First-principles data

According to r²SCAN, IrOsMo (space group Ama2) has a first-step mass gain due to Fe uptake of 11.7 %.